Calculated properties

Compound	Symmetry	Case	Method	Remark	⁶⁷Zn isotropic hyperfine interaction A_iso [MHz]	Axial hyperfine parameter b(⁶⁷Zn) (where A∥ = a + 2b) [MHz]
wurtzite ZnO	P63mc	Pd on Zn's site, charge 0, spin 1, about Cs symmetry, nucleus: Zn with 4 O at 1.97 to 1.98 Å, 3.2 Å from the atom with the most spin	DD-PBE0 on HSE06 geometries	the isotropic part lacks core polarization	-2.14	-0.19